[PBEsol+SOC] Ga2PdCaGe [#107], (100) surface plane, 8.2 Å film: electronic density of states near the Fermi level (within about 0.2 eV) = 0.324 states/eV per atom
[r2SCAN] Ir2SrSi2 [#139], (100) surface plane, 16.4 Å film: electronic density of states near the Fermi level (within about 0.2 eV) = 0.437 states/eV per atom
[LDA] ZnPd4Ti4 [#139]: electronic density of states near the Fermi level (within about 0.2 eV) = 0.935 states/eV per atom
[r²SCAN+rVV10] ScIrO4 [P21/c], (001) surface, 10.5 Å film: electronic density of states near the Fermi level (within about 0.2 eV) = 0.568 states/eV per atom
[PBEsol] IrScBaO6 [#149]: electronic density of states near the Fermi level (within about 0.2 eV) = 0.603 states/eV per atom, spin polarization near the Fermi level = 75.36 %, polycrystalline shear modulus in the Voigt-Reuss-Hill approximation = 30.66 GPa, VRH-averaged elastic modulus E = 82.05 GPa, elastic stiffness coefficient c11 = 156.8 GPa, elastic stiffness coefficient c12 = 86.93 GPa
[r2SCAN] La2CaTe3 [#164]: electronic density of states near the Fermi level (within about 0.2 eV) = 0.453 states/eV per atom
[r2SCAN] La3N2S [#164], (11-20) surface plane, 7.6 Å film: electronic density of states near the Fermi level (within about 0.2 eV) = 0.491 states/eV per atom
[rMS-RPBEl] Mo2Se3Te [Pm]: electronic density of states near the Fermi level (within about 0.2 eV) = 0.194 states/eV per atom
[vdW-DF2] Cr7V [#139]: electronic density of states near the Fermi level (within about 0.2 eV) = 0.641 states/eV per atom
[r²SCAN+SOC] Pt3CuAl6 [P3m1], (11-20) surface, 6.3 Å film (remark: doubtful): electronic density of states near the Fermi level (within about 0.2 eV) = 0.365 states/eV per atom
[WC] AuPdSb2 [#164], (10-10) surface plane, 7.4 Å film: electronic density of states near the Fermi level (within about 0.2 eV) = 0.524 states/eV per atom
[r²SCAN+rVV10] NbPd4 [I4/m], (100) surface, 15.6 Å film: electronic density of states near the Fermi level (within about 0.2 eV) = 0.629 states/eV per atom
[PBEsol] LaScPd2Ga2 [P-3m1]: electronic density of states near the Fermi level (within about 0.2 eV) = 0.675 states/eV per atom
[LDA] SnV5 [#65]: electronic density of states near the Fermi level (within about 0.2 eV) = 0.950 states/eV per atom
[LDA] MoV [#59], (010) surface plane, 13.0 Å film: electronic density of states near the Fermi level (within about 0.2 eV) = 1.001 states/eV per atom
[BEEF-vdW] CoHfSi [#62], (001) surface plane, 7.0 Å film: electronic density of states near the Fermi level (within about 0.2 eV) = 0.941 states/eV per atom